Sn₄S₄Te₃Se, 2D slab; DFT-PBEsol; work function: 4.92 eV
indium, (101̄1) slab, with a thickness of about 12 Å; PW91; work function: 3.75 eV